[DFT-r2SCAN] nickel monoaluminide (NiAl) (No. 221), Mg replacing Ni (remark: not checked against measurements): formation energy above that of the most favorable Mg site, at the Ni-rich extreme where the formation energy of a native defect falls to zero = 2.31 eV, formation energy above that of the most favorable Mg site, at the Al-rich extreme where the formation energy of a native defect falls to zero = 0.26 eV, ΔE_f relative to the most stable Mg site (midpoint chemical potentials) = 1.28 eV
[DFT-PBEsol] IrAl (Pm-3m), Mg on Ir's site (remark: not checked against measurements): formation energy above that of the most favorable Mg site, at the Ir-rich extreme where the formation energy of a native defect falls to zero = 2.57 eV, formation energy above that of the most favorable Mg site, at the Al-rich extreme where the formation energy of a native defect falls to zero = 2.24 eV, ΔE_f relative to the most stable Mg site (midpoint chemical potentials) = 2.40 eV
[RPBE] CoSi2 (Fm-3m), interstitial Mg (remark: not checked against measurements): formation energy above that of the most favorable Mg site, at the Co-rich extreme where the formation energy of a native defect falls to zero = 0.37 eV, formation energy above that of the most favorable Mg site, at the Si-rich extreme where the formation energy of a native defect falls to zero = 0.00 eV, ΔE_f relative to the most stable Mg site (midpoint chemical potentials) = 0.14 eV
[RPBE] AlCu (No. 12), Mg replacing Al, the 4i Al position whose shortest interatomic distance is 2.50 Å, to Cu, lattice parameter β = 125° (remark: not checked against measurements): formation energy above that of the most favorable Mg site, at the Cu-rich extreme where the formation energy of a native defect falls to zero = 0.10 eV, formation energy above that of the most favorable Mg site, at the Al-rich extreme where the formation energy of a native defect falls to zero = 0.10 eV, ΔE_f relative to the most stable Mg site (midpoint chemical potentials) = 0.10 eV